Crystal, Space group, Case, Method, Remark, Result
VW2, I4/mmm, -, optB88-vdW, -, density of states N(E) averaged over approximately E_F ± 0.2 eV 0.457 states/eV per atom; average electron speed at the Fermi level 6.860 10⁵ m/s
BiHf2Nb, "P4/mmm, tetragonal", on the lattice of Hf2NbSb, HSE06 hybrid DFT, -, density of states N(E) averaged over approximately E_F ± 0.2 eV 0.469 states/eV per atom; average electron speed at the Fermi level 5.459 10⁵ m/s
AgSr4, "Pm-3m, cubic", -, MS2, doubtful, density of states N(E) averaged over approximately E_F ± 0.2 eV 1.098 states/eV per atom
CaRuSi2, "P4/mmm, tetragonal", -, optB88-vdW, -, density of states N(E) averaged over approximately E_F ± 0.2 eV 0.795 states/eV per atom; average electron speed at the Fermi level 2.796 10⁵ m/s
Pd2CuSn2, P-3m1, -, r2SCAN meta-GGA, -, density of states N(E) averaged over approximately E_F ± 0.2 eV 0.273 states/eV per atom
Nb3Ru, "Fm-3m, cubic", -, r2SCAN meta-GGA, -, density of states N(E) averaged over approximately E_F ± 0.2 eV 0.559 states/eV per atom; average electron speed at the Fermi level 5.485 10⁵ m/s; shear modulus (VRH average) 88.26 GPa; VRH Young's modulus 233.2 GPa; C11 388.6 GPa; C12 131.9 GPa
PdPt, "P63/mmc, hexagonal", -, DFT (PBEsol), -, density of states N(E) averaged over approximately E_F ± 0.2 eV 1.871 states/eV per atom; average electron speed at the Fermi level 2.994 10⁵ m/s; isotropically averaged Drude plasma energy 6.367 eV; in-plane Drude plasma frequency 6.982 eV; Drude ħω_p (c-axis component) 4.914 eV; directionally averaged resistivity–mean free path product 4.796 10⁻¹⁶ Ω m²
In4Rh3, "Cmmm, orthorhombic", -, WC, -, density of states N(E) averaged over approximately E_F ± 0.2 eV 0.490 states/eV per atom
Sr2CuZn, R3m, -, HISS, -, density of states N(E) averaged over approximately E_F ± 0.2 eV 0.544 states/eV per atom; average electron speed at the Fermi level 5.909 10⁵ m/s
BaCu4Pt2, "I4/mmm, tetragonal", -, SCAN, -, density of states N(E) averaged over approximately E_F ± 0.2 eV 0.373 states/eV per atom
Au5Sr, "F-43m, cubic", -, AM05, doubtful, density of states N(E) averaged over approximately E_F ± 0.2 eV 0.351 states/eV per atom
MnAu5, P-62m, at 3 GPa, PBEsol+SOC, -, density of states N(E) averaged over approximately E_F ± 0.2 eV 0.423 states/eV per atom; maximum site-projected spin moment 3.974 μB; largest orbital moment magnitude on any atom 0.064 μB
Mo3V, Cmcm, -, HISS, -, density of states N(E) averaged over approximately E_F ± 0.2 eV 0.339 states/eV per atom
ScPdNi4, F-43m, -3% uniaxial strain along [110], SG4, -, density of states N(E) averaged over approximately E_F ± 0.2 eV 1.146 states/eV per atom; E_strain 9.070 meV/atom; stress along the uniaxial loading direction (positive for tension) -7.840 GPa
C3NbVW, "I4mm, tetragonal", +0.5% uniaxial strain along [100], HSE06 hybrid DFT, -, density of states N(E) averaged over approximately E_F ± 0.2 eV 0.352 states/eV per atom; E_strain 0.456 meV/atom; stress along the uniaxial loading direction (positive for tension) 2.743 GPa
W3Rh, Pm-3m, on the lattice of W3Ag, DFT (PBEsol), -, density of states N(E) averaged over approximately E_F ± 0.2 eV 1.011 states/eV per atom; average electron speed at the Fermi level 5.692 10⁵ m/s; isotropically averaged Drude plasma energy 7.811 eV; directionally averaged resistivity–mean free path product 4.968 10⁻¹⁶ Ω m²
AuHfMnTi, "P4mm, tetragonal", -, vdW-DF-cx, -, density of states N(E) averaged over approximately E_F ± 0.2 eV 0.798 states/eV per atom; average electron speed at the Fermi level 3.423 10⁵ m/s
Fe2HfMn2Si4Zr, "C222, orthorhombic", +3.6% shear strain between [010] and [001], HSE06 hybrid DFT, -, density of states N(E) averaged over approximately E_F ± 0.2 eV 0.282 states/eV per atom; spin polarisation in the vicinity of the Fermi level -16.58 %; maximum site-projected spin moment 3.587 μB; E_strain 5.500 meV/atom; shear stress τ 3.264 GPa
HfN4TiZr2, "P3m1, trigonal", -, vdW-DF3-opt2, -, density of states N(E) averaged over approximately E_F ± 0.2 eV 0.292 states/eV per atom
FeRuScZr, "F-43m, cubic", -, HSE06 hybrid DFT, -, density of states N(E) averaged over approximately E_F ± 0.2 eV 0.391 states/eV per atom; average electron speed at the Fermi level 7.098 10⁵ m/s; shear modulus (VRH average) 92.09 GPa; VRH Young's modulus 232.2 GPa; C11 318.0 GPa; C12 83.42 GPa
MnP-type nickel monosilicide, "Pnma, orthorhombic", -3% uniaxial strain along [001], BEEF-vdW, -, density of states N(E) averaged over approximately E_F ± 0.2 eV 0.255 states/eV per atom; E_strain 3.756 meV/atom; stress along the uniaxial loading direction (positive for tension) -3.293 GPa
TaCr2Mn, F-43m, -, DFT (PBEsol), -, density of states N(E) averaged over approximately E_F ± 0.2 eV 0.675 states/eV per atom; average electron speed at the Fermi level 2.419 10⁵ m/s; shear modulus (VRH average) 110.8 GPa; VRH Young's modulus 291.1 GPa; C11 487.9 GPa; C12 146.7 GPa
Cu3Au-type Ir3Nb, -, +2% uniaxial strain along [110], OFR2, -, density of states N(E) averaged over approximately E_F ± 0.2 eV 0.391 states/eV per atom; average electron speed at the Fermi level 6.138 10⁵ m/s; E_strain 9.440 meV/atom; stress along the uniaxial loading direction (positive for tension) 10.23 GPa
Cr2La2O3Te2, "I4/mmm, tetragonal", -, PBEsol+U, not the ground state, density of states N(E) averaged over approximately E_F ± 0.2 eV 0.115 states/eV per atom; spin polarisation in the vicinity of the Fermi level 100 %; maximum site-projected spin moment 3.786 μB